| formula | space group | case | functional | result |
|---|---|---|---|---|
| Ti<sub>5</sub>AlSb<sub>2</sub> | No. 140 | - | r2SCAN | near-Fermi-level density of states (DOS, window half-width ≈ 0.4 eV) 0.841 states/eV per atom |
| AcZnAsO | No. 129 | (100) surface plane, thickness t = 6.2 Å | PBEsol | E<sub>surf</sub> 0.9 J/m^2 |
| Pb2OF2 | P42/nmc | (100) surface, 16.3 Å film | r2SCAN | electron affinity χ 3.0 eV |
| Ba2Ag | P-3m1 | (10-10) surface, 8.2 Å film | SevenNet-l3i5 (machine-learned potential) | E<sub>surf</sub> 0.2 J/m^2 |